Computed values

BaHf(BO3)2 (R-3c, rhombohedral)
functional: r²SCAN
elastic shear modulus: 38 GPa
tensile modulus: 101 GPa

ZrCd2Tl (P4/mmm, tetragonal)
functional: r²SCAN
elastic shear modulus: 45 GPa
tensile modulus: 114 GPa

CsAlSiO4 (P63)
functional: r2SCAN+rVV10
elastic shear modulus: 47 GPa
tensile modulus: 115 GPa

Nb3Au2 (I4/mmm, tetragonal)
functional: PBE
elastic shear modulus: 60 GPa
tensile modulus: 161 GPa

CaPtGe3 (I4mm, tetragonal)
functional: r²SCAN
elastic shear modulus: 28 GPa
tensile modulus: 78 GPa

KLuCr2O8 (I-4, tetragonal)
functional: r²SCAN
elastic shear modulus: 36 GPa
tensile modulus: 96 GPa

KZn4As3 (R3m, rhombohedral)
functional: r2SCAN+rVV10
elastic shear modulus: 26.6 GPa
tensile modulus: 67.6 GPa

AlGeSbO6 (P312, trigonal)
functional: r²SCAN
elastic shear modulus: 123 GPa
tensile modulus: 309 GPa

CaIr4Ga4 (I4/mmm, tetragonal)
functional: r²SCAN
elastic shear modulus: 73.3 GPa
tensile modulus: 190 GPa

ThCoIn (Pnma, orthorhombic), without spin polarization
functional: r²SCAN
elastic shear modulus: 28 GPa
tensile modulus: 78 GPa

NdYOs3Si3 (P4/nmm, tetragonal), without spin polarization
functional: r²SCAN
elastic shear modulus: 76.2 GPa
tensile modulus: 191 GPa

P2O5 (P321, trigonal)
functional: r2SCAN+rVV10
elastic shear modulus: 40 GPa
tensile modulus: 91 GPa
lab value: P2O5 (amorphous): shear modulus = 12.1 GPa, Young's modulus = 31.3 GPa (293 K)

PtAu7In2 (Amm2, orthorhombic), without spin polarization
functional: r²SCAN
elastic shear modulus: 22 GPa
tensile modulus: 62 GPa

KBi2CdO6 (P-1, triclinic)
functional: r2SCAN+rVV10
elastic shear modulus: 20 GPa
tensile modulus: 52 GPa

α-MoB
functional: r²SCAN
elastic shear modulus: 217 GPa
tensile modulus: 532 GPa
lab value: Young's modulus = 345 GPa (α, 298 K)

LiCoNiSi (F-43m, cubic)
functional: r²SCAN
elastic shear modulus: 106 GPa
tensile modulus: 259 GPa